DFT results

1. AuZnIn4 in P4/mmm: r2SCAN meta-GGA reflectance at 450 nm 77 %, reflectance at 550 nm 83 %, reflectance at 633 nm 81 %, reflectance at 650 nm 81 %
2. C4H6Ag2Mo4N6O13 in P-1: r2SCAN+rVV10 shifted to the HSE06 gap zero-frequency electronic refractive index 2.09, optical dielectric constant 4.36, real part of the complex refractive index at 589 nm 2.17, birefringence Δn at long wavelengths 0.173, birefringence at 589 nm 0.192, E_onset (direct absorption, α = 1/μm) 3.17 eV
3. CrNbS5 in P2_1/m: HSE06 hybrid DFT calculated bandgap 0.00 eV
4. K3TlMn2Br9 in P-3m1: r2SCAN+U+rVV10 principal EFG component Vzz at the Tl site -4.58 ×10²¹ V/m², Tl quadrupolar asymmetry parameter ηQ 0.00, principal EFG component Vzz at the Mn site 0.14 ×10²¹ V/m², Mn quadrupolar asymmetry parameter ηQ 0.00, absolute value of the nuclear quadrupole coupling constant of manganese 1.13 MHz, frequency of the uppermost Mn NQR line 0.340 MHz
5. CaLaRu2Si4 in Pm: r2SCAN meta-GGA free-carrier plasma energy without interband screening 3.11 eV, lowest bare plasma energy over all polarisations 2.05 eV, lowest plasmon frequency 16.12 eV, solar absorptance of an opaque sample 51 %, T_vis of a 10 nm film 32 %, width of the photon-energy range with hyperbolic dispersion 0.00 eV
6. Sc6MgZr in P4/mmm: r2SCAN meta-GGA magnetic moment per atom 0.00 μB/atom
7. Hf4RuZn3 in P4/mmm: r2SCAN meta-GGA bulk modulus B 142 GPa
8. C13H9FN4O4 in P-1: r2SCAN+rVV10 average net Bader charge per C atom 0.18 e, average net Bader charge per H atom 0.16 e, average net Bader charge per O atom -0.51 e, average net Bader charge per N atom -0.25 e, average net Bader charge per F atom -0.69 e
9. Cu3InS4 in I-42m: r2SCAN meta-GGA average Bader volume of Cu 13.2 Å^3, average Bader volume of In 18.2 Å^3, average Bader volume of S 23.8 Å^3
10. TaCoNiRh in Pmmm: r2SCAN meta-GGA bulk resistivity times mean free path along the axis where the product is largest 26.8 ×10⁻¹⁶ Ω m², current spin polarisation P -37 %
11. Sc5Zr4N10 in C2/m: r2SCAN meta-GGA absorptive part of the interband relative permittivity at 0.5 eV 14, absorptive part of the interband relative permittivity at 0.75 eV 4.4, absorptive part of the interband relative permittivity at 1 eV 2.2, absorptive part of the interband relative permittivity at 1.25 eV 1.5, absorptive part of the interband relative permittivity at 1.5 eV 1.3, absorptive part of the interband relative permittivity at 2 eV 1.6
12. K4SnAs2F14 in P-1: r2SCAN meta-GGA me* at 4° from [10−1] 1.4 m₀, me* at 12° from [101] 2.0 m₀, effective electron mass at 6° to the b* axis 19 m₀
13. Na2TiSe3 in C2/m: r2SCAN shifted to the HSE06 gap zero-frequency electronic refractive index 2.87, optical dielectric constant 8.24, real part of the complex refractive index at 589 nm 3.95, birefringence Δn at long wavelengths 0.357, birefringence at 589 nm 0.707, E_onset (direct absorption, α = 1/μm) 1.87 eV
14. Y6InSi2Te3 in C2/m: r2SCAN+rVV10 Fermi-level DOS including spin-orbit effects 0.32 per eV per atom
15. KBiTe2 in R-3m: HSE06 hybrid DFT calculated bandgap 1.65 eV
16. Sr2Rh4PtB4 in Fmmm: r2SCAN meta-GGA absorptive part of the interband relative permittivity at 0.5 eV 20, absorptive part of the interband relative permittivity at 0.75 eV 27, absorptive part of the interband relative permittivity at 1 eV 23, absorptive part of the interband relative permittivity at 1.25 eV 24, absorptive part of the interband relative permittivity at 1.5 eV 36, absorptive part of the interband relative permittivity at 2 eV 17